Computed values

Crystal & Symmetry & Functional & Remark & Result \\
\hline
Pd3AuSn2Sb6 & R-3 & r2SCAN+rVV10 & doubtful: it includes the strain energy of another functional's geometry & heat of formation -0.26 eV per atom \\
BeZnSi2As4 & P1, #1 & DFT-PBEsol & - & V/N 20.1 Å³ per atom \\